Simulation summary

compound & space group & system & theory & vacuum work function [eV] \\
\hline
Ir-Ni compound IrNi₃ & R-3m & (11-20) surface plane, 6.5 Å film & PBE & 4.6 \\
NiCu5 & C2/m & (010) surface, 11.3 Å film & PBEsol & 4.6 \\